Simulation summary

HSE12s predicts that V$_{2}$PtS$_{6}$ in C2/m has a density of electronic states g(E) within roughly 0.2 eV on either side of the Fermi level of 0.141 states/eV per atom.